Computed values

crystal & symmetry & case & functional & result \\
\hline
SnPbO$_{2}$ & Cm & - & HSE06@PBE & computed band gap 2.29 eV \\
WRe & Cmmm & - & DFT-PBEsol & lowest optical phonon at the zone centre (negative if imaginary) 99.20 cm⁻¹ \\
NiAs-type TiSb & P63/mmc & +2% uniaxial strain along [0001] & DFT (LDA) & density of states within about 0.2 eV of the Fermi level 0.942 states/eV per atom; mean Fermi velocity 2.540 10⁵ m/s; energy relative to the unstrained cell 2.158 meV/atom; uniaxial stress, positive in tension 1.333 GPa \\
GaS & - & freestanding sheet & DFT-PBE & electron affinity 3.93 eV \\